Crystal; Space group; System; Method; Formation energy per atom [eV per atom]
LiOsB; Fddd; -; DFT (r2SCAN); -0.2
CuAuO; I4/mmm; -; hybrid DFT (HSE06); -0.1
Lu2FeGa8; P4/mmm, tetragonal; -; DFT (r2SCAN); -0.4
SrCa3PtO6; R-3c; -; DFT (r2SCAN); -2.5
Ni2Ta6C3S6; P-3m1, trigonal; -; r2SCAN+rVV10; -0.9
Ta4Re2GeB; P4/mmm; -; DFT (r2SCAN); 0.1
Ba2TaMoO6; P4/mmm, tetragonal; -; DFT (r2SCAN); -2.9
WB12; Fm-3m, cubic; -; DFT-PBE; 0.2
Cu2CrO5; I41/a, tetragonal; -; r2SCAN+U; -1.2
NaFe2As2; I4/mmm; -; DFT (r2SCAN); -0.3
Sr2AlRuO6; Fm-3m; -; r2SCAN+rVV10; -2.7
Na3Mn2S4; C2/c, monoclinic; -; DFT (r2SCAN); -1.2
BaMnAgSb2; I-4m2, tetragonal; -; DFT-PBE; -0.4
RbLu2F7; Fd-3m, cubic; -; DFT-PBE; -3.8
Ba2Au; R-3m, rhombohedral; -; DFT (r2SCAN); -0.6
Eu2H3Cl; P-3m1, trigonal; -; DFT (r2SCAN); -1.2
Co2PdTa4Se12; C2/m, monoclinic; -; r2SCAN+rVV10; -0.8
CsGaS2-mC16; C2/c; -; DFT-PBE; -1.1
MoH2S2; P-6m2; -; r2SCAN+rVV10; -0.6
Co4NiPt; P21/m, monoclinic; -; DFT (r2SCAN); -0.1
Zr3Rh2IrBi3; Cc; -; r2SCAN+D4; -0.8
Li2MgF4; I4/mmm, tetragonal; -; DFT (r2SCAN); -3.4
OsPtAs4; P21/c, monoclinic; NM calculation; DFT (r2SCAN); -0.3
Ta3VS6; P6322, hexagonal; -; r2SCAN+rVV10; -1.4